According to r2SCAN, Cd₃HgTe₄ (Pm) has a calculated minimum direct energy gap of 0.773 eV. In the lab, Cd0.75Hg0.25Te (alloy, F-43m) shows an optical gap of 1.15 eV (film, electrodeposited as x = 0.72, annealed at 300 C with Hg loss, optical absorption).
At the PBE level, La₄YLuO₉ (Cm) shows a calculated Eg of 3.96 eV.